NdFeRu in Imma by r2SCAN+rVV10 -> cell volume per atom 17.9 Å³ per atom
La2AgIn8 in P4/mmm by DFT-r2SCAN -> cell volume per atom 26.3 Å³ per atom
NaGdTiO4 in Pbcm by r2SCAN+U+rVV10 -> cell volume per atom 12.5 Å³ per atom
Fe7Ga in I4/mmm by DFT-r2SCAN -> cell volume per atom 11.8 Å³ per atom